First-principles data

crystal & symmetry & theory & nearest neighbours (Hf–Cu) [Å] & nearest neighbours (Hf–Zn) [Å] & nearest neighbours (Ti–Cu) [Å] \\
\hline
HfTiCuZn & F-43m & r2SCAN & 2.76 & 2.76 & 2.76 \\